{"formula": "WO3", "sg": "P2_1/c", "case": "Ar(i) center", "xc": "r²SCAN", "remark": "this charge state isn't settled", "nearest-neighbor Ar-O distance (charge state +1) [Å]": 2.36}